DFT results

| Compound | System | Theory | Remark | ¹⁷O quadrupolar coupling constant C_Q [MHz] |
|---|---|---|---|---|
| amorphous InGaZnO4 (cooled at 3 K/ps) | O atom (bonded to 3 In and 1 Zn; 3.32 Å from the defect) at an O vacancy holding one H (charge +1; as H on metal; the missing O was bonded to 2 In and 1 Zn; nearest metals Zn at 2.1 Å, In at 2.1 Å, In at 2.1 Å, Ga at 3.0 Å and Zn at 3.5 Å) | LAK on r²SCAN geometries | such values missed their lab check; a learned potential made the glass | -2.66 |